Simulation summary

When [VO2F3]²⁻ in aqueous solution (five-coordinate TBP, S = 0) is calculated with B3LYP-D4/C-PCM with no outer waters, the harmonic frequency of the highest-energy normal mode is 957 cm^-1. We ran optB88-vdW//r²SCAN+rVV10 on the reaction O-H* + Hf(NMe2)4 → O-Hf(NMe2)3* + HNMe2 (Hf(NMe2)4 = tetrakis(dimethylamido)hafnium) at a full inhibitor layer of hexanethiol (bound by HexSH + OH* → C6H13S* + H2O; 4.2 per nm²), less one molecule per cell, on a-HfO2 with an OH site density of 6.7 sites/nm² (A = 1.19 nm² per cell) (remark: not checked against measurements; one patch of a glass that a learned potential made; the separated products may be too high) and found that its net reaction energy with reactants and products at infinite separation is -0.23 eV. When a bilayer of WSSe (S-W-Se from the bottom) in AbA BcB stacking (sites lettered from the bottom, anions in capitals) is calculated with rev-vdW-DF2 (remark: not checked against measurements), the electrostatic potential step Δφ across the slab (vacuum above minus below) is 1302.7 mV, the interlayer shear phonon frequency with the layers treated as rigid is 17.1 cm^-1 and the out-of-plane rigid-layer mode frequency is 27.7 cm^-1. When an O atom (bonded to 2 In and 2 Zn; 3.06 Å from the defect) at an O vacancy holding one H (charge -1; as H on metal; the missing O was bonded to 2 In and 1 Zn; nearest metals In at 1.7 Å, In at 2.1 Å, Zn at 2.1 Å, In at 3.4 Å and In at 3.5 Å) in amorphous In-Ga-Zn-O (In:Ga:Zn = 4:2:3) is calculated with HSE06 on r²SCAN geometries (remark: such values missed their lab check; a learned potential made the glass; metals trap two of the electrons, and in HSE06 such forms are almost never as stable as charge +1), the ¹⁷O NMR quadrupolar coupling parameter C_Q is 1.98 MHz. We ran rev-vdW-DF2 on MoO2I(ads) → MoOI(ads) + O(ads) on Si-terminated tetragonal MoSi2(112) (remark: this method missed its lab check; the surface itself rearranges; only an estimate, as no saddle converged) and found that its energy barrier for the surface reaction from the adsorbed initial state is 0.62 eV. We ran rev-vdW-DF2 on the decomposition of chemisorbed or physisorbed AlH2F to surface-bound AlH2 and F on Al/Co-terminated CoAl(110) and found that its aluminum-fluorine distance in the activated complex (bond being broken) is 2.79 Å, its magnitude of the imaginary frequency at the transition state in the rigid-slab approximation is 96 cm^-1, its total net Bader charge of the adsorbed species in the TS geometry is -0.17 e and its ΔZPE‡ (forward) is 0.00 eV. When wurtzite AlN with La on 33.3% of the cation sites ((0001) film at +1% biaxial strain, one quasi-random Al32La16N48 cell, single domain) is calculated with r²SCAN+rVV10, the frozen-ion piezoelectric constant e33 is -0.71 C m⁻², the piezoelectric tensor component e33, internal-displacement contribution is 1.96 C m⁻² and the clamped-ion elastic constant C33 is 331 GPa. We ran r²SCAN+rVV10 on the reaction HfCp(NMe2)3 → C11H22HfN3* + H* (by C-H scission; HfCp(NMe2)3 = (cyclopentadienyl)tris(dimethylamido)hafnium) at a full inhibitor layer of thiophene (bound by thiophene → C4H4S*; 2.5 per nm²) on bare ruthenium(0001) (A = 1.57 nm² per cell) (remark: not checked against measurements) and found that its E_TS − E(separated reactants) is -0.29 eV, its E_a from the adsorbed state is 0.71 eV, its transition-state destabilization by the inhibitor (positive if raised), inhibited minus uninhibited surface at their respective best sites is 2.76 eV and its reaction energy from the separated reactants to the adsorbed products is -0.39 eV. We ran r²SCAN+rVV10 on CF2 on hydroxylated wurtzite ZnO(0001) (5.6 bridging OH/nm²) (not dissociated, surface concentration 0.92E14 cm-2) (remark: not checked against measurements; the slab has an unscreened polarization field; at best metastable, as a reacted form is lower in r2SCAN+rVV10; a bond of the surface opens) and found that its electronic adsorption energy ΔE_ads, exothermic negative is -2.55 eV. When interstitial O in NiSi2 [Fm-3m] (in the lowest form on its migration path) is calculated with DFT-PBEsol (remark: not checked against measurements), the relaxation volume is 11.3 Å^3. We ran DFT-PBEsol on a 4-atom Cu cluster on bare hexagonal La2O3(0001) (no reaction with the surface) (remark: the same calculation in r2SCAN+rVV10 missed its lab check) and found that its energy of the heaped or upright form less the flat-lying form is 0.32 eV. When the reaction AlH3F* → AlH2F* + H* on Al/Rh-terminated RhAl(110) is calculated with harmonic transition-state theory on rev-vdW-DF2 (remark: this method missed its lab check on barriers), the log10 of the forward rate coefficient in s⁻¹ at 200 °C is 12.7, the log10 of the forward rate coefficient in s⁻¹ at 300 °C is 12.8, the log10 of the forward rate coefficient in s⁻¹ at 400 °C is 12.9 and the log₁₀(k_−1/s⁻¹), reverse step, per site with θ = 1 for each reacting adsorbate, T = 300 °C is 8.5. We ran rev-vdW-DF2 on the decomposition of surface-bound SiH3SiH to surface-bound SiH3 and SiH on silicon-terminated NbSi2(10-12) and found that its r‡(Si–Si), breaking bond is 3.33 Å, its magnitude of the imaginary frequency at the transition state in the rigid-slab approximation is 142 cm^-1, its total net Bader charge of the adsorbed species in the TS geometry is -0.54 e and its ΔZPE‡ (forward) is -0.01 eV. We ran harmonic transition-state theory on optB88-vdW//rev-vdW-DF2 on the reaction SiH3Cl* → SiH3* + Cl* on Si-terminated C54-TiSi2(111) precovered with 10.3 Cl per nm² (in-plane cell area 1.36 nm²) (remark: the same calculation in rev-vdW-DF2 missed its lab check on clean surfaces' barriers; the surface itself rearranges; the layer rearranges into a lower form than its reference; the layer has a lower arrangement that the search missed; the barrier may be too high, as the path starts above the reactants' lowest state; counts from the reactant's rearranged layer; the top may be too high, as its layer is in a higher form than the reactant's; may include a further rebuilding of the surface) and found that its log10 of the forward rate coefficient in s⁻¹ at 200 °C is -17.0, its log10 of the forward rate coefficient in s⁻¹ at 300 °C is -12.2, its log10 of the forward rate coefficient in s⁻¹ at 400 °C is -8.9 and its log₁₀(k_−1/s⁻¹), reverse step, per site with θ = 1 for each reacting adsorbate, T = 300 °C is -3.0. When a shorted capacitor of wurtzite Al0.67Sc0.33N (0001) on Pt(111) and under Ti-ended TiN(111) (8 cation planes thick, ordered alloy with zigzag chains of the rarer cation, fcc Pt and rock-salt TiN strained to fit the film, abrupt single-domain model, polarized away from the top interface, at the interface that the polarization points away from) is calculated with r²SCAN+rVV10 (remark: not checked against measurements; the top electrode is strained by up to 5.6%), the vertical distance between the outermost film cations and the electrode's surface plane is 2.47 Å, the corrugation of the electrode plane nearest the film is 0.08 Å, the Bader charge per unit area of the electrode half nearer the interface is 6.05 e/nm², the average Bader charge per N atom in the film's outermost N layer is -2.18 e and the max. height of film N above the film's terminating cation layer is 0.86 Å. We ran DFT-r2SCAN on Si at the Σ7 (321)[-111] symmetric tilt grain boundary in fcc Rh (1.23 solute atoms per nm²) (remark: this method missed its lab check) and found that its min. E_seg, E(most stable segregation site) − E(most stable site in bulk Rh) is -0.86 eV. We ran DFT-r2SCAN on a Zn atom (bonded to 3 O; to 4 O without the defect; 2.80 Å from the defect) at interstitial H (charge -1; as a hydroxyl; nearest metals In at 2.5 Å, In at 2.7 Å, Zn at 2.8 Å, Zn at 2.8 Å and In at 2.9 Å) in amorphous In-Ga-Zn oxide (In:Ga:Zn = 2:1:1) (remark: such values missed their lab check; a learned potential made the glass; the structure isn't a minimum in HSE06; metals trap two of the electrons, and in HSE06 such forms are almost never as stable as charge +1; includes a lasting rearrangement of the glass) and found that its nuclear quadrupole coupling constant C_Q of ⁶⁷Zn is 14.7 MHz and its η_Q is 0.38. When substitutional Ru on the Ta site in amorphous Ta4N5 (mean value over the sites sampled) is calculated with DFT-r2SCAN (remark: a learned potential made the glass), the net Bader charge of Ru is 0.32 e, the volume enclosed by the zero-flux surfaces around Ru is 15.8 Å^3, the magnetic moment on Ru is 0.0 μB and the NN distance around Ru is 2.04 Å. We ran PBEsol ΔSCF on r²SCAN+rVV10 geometries on an O atom (in C5MoO5; bonded to C, and to 2 Mo of the surface) of the adsorbed product of the step Mo(CO)6 → Mo(CO)5* + CO* on clean (110) surface of molybdenum (adsorbed at a surface density of 0.89 × 10¹⁴ per cm²) (remark: not checked against measurements; the product may have lower forms) and found that its core-level shift (CLS) of O 1s, after addition of the surface's pre-adsorption work function, with respect to O bound to C in the free hexacarbonylmolybdenum(0) molecule is -3.58 eV. We ran ωB97X-D3(BJ) on the gas-phase ligand exchange Ti(CH3)Cl3 + SiH2Cl2 → TiCl4 + SiH2ClCH3 and found that its ΔS of reaction at 1 bar and 298 K is -11.4 J/(mol K) and its ΔZPE of reaction is 4.0 kJ/mol. When the reaction Mg-O + H2O → Mg-OH + H-O of one molecule with one Mg-O bond in MgSiO3 glass (at one 2.35 Å bond picked as typical, with the attacked Mg bonded to 6 O, and the leaving O to 1 Si and 3 Mg at angles of 79°, 113° and 126° to the bond, in the product) is calculated with r²SCAN+rVV10 (remark: a learned potential made the glass; other bonds change too; the molecule falls apart with no barrier), the partial charge of the attacked magnesium from Bader analysis is 1.69 e, the AIM charge on the departing oxygen atom is -1.53 e, the Bader charge of the oxygen from the molecule is -1.39 e and the net Bader charge on the transferring H is 0.63 e. We ran transition-state theory on optB88-vdW//r²SCAN+rVV10 on the reaction [C2H3O2]* + Ru(chd)(CO)3 → [C2H3O2]Ru(chd)(CO)2* + CO (Ru(chd)(CO)3 = tricarbonyl(1,3-cyclohexadiene)ruthenium) at a full inhibitor layer of acetic acid (bound by AcOH + OH* → C2H3O2* + H2O; 3.4 per nm²), less one molecule per cell, on a-SiO2 with an OH site density of 4.1 sites/nm² (in-plane cell area 1.45 nm², pressure of the gas 10 Pa) (remark: not checked against measurements; from a constrained structure, not a true saddle; one patch of a glass that a learned potential made; the slab has a lower form; with estimated vibrations) and found that its log10 of the first-order rate constant for reaction of the adsorbed species, in s⁻¹, at 250 °C is -2.2. When the gas-phase reaction MoOF4 + Si(OCH3)(OSiH3)3 → MoO(OSi(OSiH3)3)F3 + CH3F (second reactant: a molecular model of a methoxy group; surface modeled: silica) is calculated with PBE0-D3(BJ)//ωB97X-D3(BJ) (remark: not checked against measurements; the new group bends back onto the metal, which a surface may not allow), the 298 K reaction enthalpy is -12.6 kJ/mol. When the AsH + O⁻ channel of DEA to gaseous As(O)H is calculated with CCSD(T)//ωB97X-D3(BJ) (remark: not checked against measurements), the thermochemical threshold at 0 K is 3.26 eV.